Simulation summary

* (001)-oriented tetragonal P4mm PbTiO3 sandwiched between SrO-terminated SrRuO3(001) (bottom) and Al(001) (top), with the electrodes shorted, 17 cation planes, TiO2-terminated, cubic perovskite SrRuO3 and fcc Al electrodes strained to the film, abrupt single-domain model, P down, planes numbered from the top interface: r²SCAN+rVV10 (remark: not checked against measurements; an electrode reconstructed) average cation Bader charge in cation layer 13 2.28 e, average cation Bader charge in cation layer 14 1.43 e, average cation Bader charge in cation layer 15 2.27 e, average cation Bader charge in cation layer 16 1.42 e, average cation Bader charge in cation layer 17 2.25 e
* polar tetragonal (P4mm) PbTiO3(001) slab between the (001) faces of two short-circuited gold electrodes, TiO2-bottom, PbO-top film 16 cation planes thick, fcc Au electrodes in-plane matched to the film, abrupt single-domain, P toward the top electrode after spontaneous reversal from the opposite direction, plane numbering increasing along P: r²SCAN+rVV10 (remark: not checked against measurements; the electrode is strained by up to 5.7%) average cation Bader charge in cation layer 13 2.31 e, average cation Bader charge in cation layer 14 1.43 e, average cation Bader charge in cation layer 15 2.30 e, average cation Bader charge in cation layer 16 1.21 e
* a shorted capacitor of tetragonal (P4mm) PbZr0.5Ti0.5O3 (001) between Ir(001) electrodes, 16 cation planes thick, ending in (Zr,Ti)O2 below and PbO above, ordered alloy, fcc Ir strained to fit the film, abrupt single-domain model, polarized away from the top interface, planes counted from the interface that the polarization points away from: r²SCAN+rVV10 (remark: not checked against measurements) average cation Bader charge in cation layer 13 1.40 e, average cation Bader charge in cation layer 14 2.46 e, average cation Bader charge in cation layer 15 1.40 e, average cation Bader charge in cation layer 16 2.19 e